DFT results

At the SCAN level, Al5PSb2As2 (Cm) (remark: doubtful: it includes the strain energy of another functional's geometry) shows an excess enthalpy over a mechanical mixture of Imm2 Al5PAs4 and Imm2 Al5PSb4 of 21.47 meV per atom.